## reaction HfH(cyclo[CCHCHCHCH])Cp(NH)* → HfHCp(NH)* + cyclo[CCHCHCHCH]* on Hf/N-terminated HfN(100)
harmonic transition-state theory on r²SCAN+rVV10//rev-vdW-DF2 results
remark: the same calculation in rev-vdW-DF2 missed its lab check on barriers; only an estimate, as no saddle converged
decadic logarithm of the forward rate coefficient in s⁻¹ at 200 °C: -3.3
decadic logarithm of the forward rate coefficient in s⁻¹ at 300 °C: -0.6
decadic logarithm of the forward rate coefficient in s⁻¹ at 400 °C: 1.4
log₁₀(k_−1/s⁻¹), reverse step, per site with θ = 1 for each reacting adsorbate, T = 300 °C: 4.3

## 2H-MoSe2 (P63/mmc) with a substitutional Re_Mo density of 6.7×10²⁰ cm⁻³ (4.17% of the Mo sublattice), layered bulk crystal, periodic neutral dopants, pristine r2SCAN+rVV10 cell, no SOC
TASK on r²SCAN+rVV10 geometries results
remark: not checked against measurements
free electrons per dopant: 1

## clean InAs(110) surface, etch step *In + *AsH2 + HBr(g) → *In-Br + AsH3(g) (HBr turning AsH2 into AsH3; once the site has reacted with 2 HBr), lateral cell size: 1.57 nm²
r²SCAN+rVV10 results
remark: the saddle covers only a later part of the step; so low a frequency is only rough
lower bound on the imaginary frequency of the transition state: 157 cm^-1

## bilayer of α-In2Se3-type In2Te3 (fourfold side down) in AbBcA CbBaC stacking, site order: bottom to top, uppercase = anion
LDA results
remark: not checked against measurements; rough, as the gap is nearly or fully closed; a layer's own planes slip at some shifts, so it may keep its form only by symmetry
E_rel (reference: AbBcA BaAcB stacking): -7.58 meV per unit cell
perpendicular distance between facing atomic planes of neighbouring layers: 2.948 Å
electrostatic potential of the top vacuum region relative to the bottom one: -1484.9 mV
interlayer shear mode (SM) frequency for rigid layers: 13.6 cm^-1
layer-breathing phonon frequency with the layers treated as rigid: 21.0 cm^-1

## single magnesium adatom at the B-type step edge, with its triangular microfacet, on rhodium (111)
GGA-PBEsol results
adsorption energy difference between the foot of the step and the terrace (step minus terrace, negative if the step is favored): -0.655 eV

## amorphous indium zinc oxide with an atomic In:Zn ratio of 1:3, O atom (bonded to 1 In and 3 Zn at 1.91 to 2.19 Å), quenched structure 6, no defects
r²SCAN results
remark: such values missed their lab check; a learned potential made the glass
¹⁷O quadrupole coupling constant (C_Q): 2.13 MHz
electric field gradient asymmetry parameter: 0.85

## BiSbTe3 (P2/m), interstitial chlorine atom (Cl_i), ordered alloy
HSE06 results
remark: an unsure finite-size correction; a lower state may be missing; spin-orbit coupling matters here, and is left out; this method missed its lab check
(+/-) CTL above the VBM: 0.27 eV
(+/-) CTL below the CBM: 0.36 eV

## rearranged form of amorphous HfO2 with F, then modified (added HF: 6.7 per nm²), recoil ejection of HfF5 from the surface, kick along the outward normal to the group HfF5 as a whole with ligands that it shared with its neighbours, which has 2 Hf-F and 3 F-Hf bonds to the surface and whose Hf lies 1.62 Å below the highest atom, 1.19 nm² cell at 0 K, one trajectory after a recoil of 12.83 eV
r²SCAN molecular dynamics results
remark: may be off, as the trajectory didn't conserve energy well; a learned potential made the glass
maximum retarding force on the recoiling HfF5 fragment: 5.31 eV/Å
increase in HfF5 height at maximum force F_max: 0.43 Å
θ of ejected HfF5 (from the normal, on clearing the surface): 5 deg
tangential translational energy of the HfF5 fragment as it breaks free of the surface: 0.05 eV
internal kinetic energy of HfF5 at the moment of escape: 0.51 eV
total kinetic energy of the slab atoms at the moment the HfF5 comes clear: 1.09 eV